1. calcium fluoride (Fm-3m, #225): DFT-PBEsol a-axis lattice constant 5.426 Å, density 3.245 g/cm^3, mean nearest-neighbour distance 2.350 Å, average distance from Ca to its 8 nearest neighbors 2.350 Å; vs observed: a = 5.46 Å (host lattice for dilute Eu2+ doping), density 3.18 g/cm³ (cubic, 293 K)
2. cubic BAs (F-43m): DFT-PBEsol a-axis lattice constant 4.778 Å, density 5.221 g/cm^3, mean nearest-neighbour distance 2.069 Å, shortest bond length from B to its first coordination sphere 2.069 Å, longest center-to-vertex distance in the B coordination polyhedron 2.069 Å; vs observed: a = 4.776 Å (zincblende, 298 K), density 5.22 g/cm³ (zincblende, 300 K)